Simulation summary

gaseous LiBr was studied in PBE0-D3(BJ), where its interatomic distance between the central lithium atom and the bromine atom of the ligand equals 2.170 angstrom, its intrinsic atomic orbital charge on the central Li equals 0.86 e and its atoms-in-molecules (AIM) charge of the central Li atom equals 0.92 e.